With B1WC, we obtain for Cs3Au2Cl3IBr (I-4m2) a computed smallest valence-to-conduction band gap at the same k-point of 2.188 eV.
Calculations on hexagonal lanthanum oxide (#164) with WC yield a computed smallest valence-to-conduction band gap at the same k-point of 3.908 eV. As measured, La2O3 (C-form, Ia-3) has an optical gap of 5.6 eV (film, onset of strong absorption, UV absorption edge).
Calculations on the rubidium indium bismuth bromide Rb2InBiBr6 (#146) with DFT (PBEsol) yield a computed smallest valence-to-conduction band gap at the same k-point of 1.101 eV.
With Hartree-Fock, we obtain for CaBaNH (#186) (+1.2% uniaxial strain along [0001]) a computed smallest valence-to-conduction band gap at the same k-point of 8.892 eV.
With optB88-vdW, we obtain for HgMgCd4Se4Te2 (#25) a computed smallest valence-to-conduction band gap at the same k-point of 0.201 eV.
With mTASK, we obtain for the lutetium silver oxide LuAgO2 (#194) a computed smallest valence-to-conduction band gap at the same k-point of 3.561 eV.
With DFT (r2SCAN), we obtain for AlYO2S (#99) (-2.4% biaxial strain in the (001) plane) a computed smallest valence-to-conduction band gap at the same k-point of 3.967 eV.
With HSE06+D3, we obtain for C2I4O2Pt2 (#15) (at 4 GPa) a computed smallest valence-to-conduction band gap at the same k-point of 2.381 eV.
With hybrid DFT (HSE06), we obtain for the barium copper bismuth sulfide BaCuBiS3 (#11) a computed smallest valence-to-conduction band gap at the same k-point of 1.892 eV.
With GW (G0W0@r2SCAN), we obtain for an isolated sheet of InSiTe3 (+1.5% biaxial strain in its plane) a computed smallest valence-to-conduction band gap at the same k-point of 1.985 eV.
With HSE06+D3, we obtain for C6H4F4Br2Bi2 (#2) a computed smallest valence-to-conduction band gap at the same k-point of 1.690 eV.
With hybrid DFT (HSE06), we obtain for delta-vanadyl phosphate a computed smallest valence-to-conduction band gap at the same k-point of 3.418 eV and a reciprocal of the direction-averaged inverse hole effective mass of 4.298 m₀.